DFT results

Formula & Space group & System & Method & Remark & Result \\
\hline
GaN (gallium mononitride) & - & pair made of a native N interstitial and the H interstitial, defect charge +1, C1 point symmetry & PBEsol at r²SCAN's lattice & - & distance H···N (to the nearest acceptor that the defect's H faces) 2.038 Å; bond length N-H (at the defect) 1.051 Å \\
gaseous CH3 & - & name: methyl radical & ωB97M-V//ωB97X-D3(BJ) & - & adiabatic ionization energy 9.74 eV; adiabatic electron affinity 0.05 eV \\
Σ = 17 [1-10] symmetrical tilt boundary on the (334) plane of b.c.c. W & - & - & PBEsol & not checked against measurements & work of separation 5.34 J/m² \\
single Re atom on freestanding pristine monolayer PtSe2 in the 1T phase & - & - & HSE06+rVV10 on r²SCAN+rVV10 geometries & not checked against measurements; may not be converged & barrier to pass through the sheet from its deepest site 1.33 eV \\
rhenium at the Σ11 (332)[1-10] symmetric tilt boundary of body-centered cubic Mo & - & substitutional at a Mo site 0.7 Å from the GB plane, one solute per 0.93 nm² & r2SCAN & this method missed its lab check & segregation energy from a substitutional site in bulk Mo (negative if bound) -0.51 eV \\
Al3Sc (scandium trialuminide) & Pm-3m & slip by 1/2[1-10] on (111), interplanar spacing at the slip plane 2.43 Å, 3% tensile strain normal to the slip plane, work against the constant normal stress included & RPBE on r²SCAN geometries & not checked against measurements & unstable stacking fault energy (relaxed only along the normal) 629 mJ/m²; fault energy after the whole slip (relaxed only along the normal) 349 mJ/m² \\
N dangling bond (backed by three Ga) near the interface of Al2SiO5 on GaN(0001) & - & defect 1.2 Å deep in GaN from Al2SiO5/GaN interface 2, (000-1) N face, E_F − E_V = 0 in GaN, vs. molecular H2 & HSE06 & one site in one model; not checked against measurements & formation energy from the H-passivated site (charge 0) 2.60 eV; formation energy from the H-passivated site (charge -1) 3.97 eV \\
4H-SiC & P63mc & Se on C's site, on the hexagonal site of C, net spin 0 μB at charge +2 and 1 μB at charge +1 & HSE06 & - & mass-weighted displacement ΔQ between the charge states (+2/+1) 1.43 amu^½ Å; largest displacement of an atom between the charge states (+2/+1) 0.20 Å \\
InGaZnO4 (amorphous, bare surface) & - & surface Ga atom (bonded to 3 O, and to O of the adsorbate; 2.0 Å below the adsorbate-free surface's top heavy atom) beside intact adsorbed CO2, 0.86 nm⁻² coverage & r²SCAN on r²SCAN+rVV10 geometries & one small patch, and a learned potential made the glass; a bond of the surface opens & Bader charge of Ga (ground state) 1.88 e; Bader charge of Ga (with the core hole, counting its charge) 2.26 e \\
reaction AlH(Cp)* → Al(Cp)* + H* on Al-terminated θ-CuAl2(001) & - & - & harmonic transition-state theory on RPBE//rev-vdW-DF2 & - & log10 of the forward rate constant in s⁻¹ (200 °C) 9.9; log10 of the forward rate constant in s⁻¹ (300 °C) 10.4; log10 of the forward rate constant in s⁻¹ (400 °C) 10.8; log10 of the backward rate constant in s⁻¹ (300 °C, per site at unit coverages) 11.6 \\
interstitial H at the metastable form of the coincidence interface of Al-terminated θ-CuAl2(001) with Ta-terminated WC-type TaN(0001) & - & most stable interstitial site, one solute atom per 1.08 nm², matched at 3:15 surface cells, rotated by 15°, TaN strained by 0.1% and -3.7% & r2SCAN & not checked against measurements; an idealized interface, with no sites tried inside the TaN; the clean interface may be only metastable & segregation energy from an interstitial site in bulk CuAl2 (negative if bound) -0.42 eV \\
acetone adsorbed on bare Rh(111) & - & adsorbed as the whole molecule, 1.01 per square nanometre & r²SCAN+rVV10 & - & net Bader charge on the adsorbate -0.43 e; work function change on adsorption -0.57 eV \\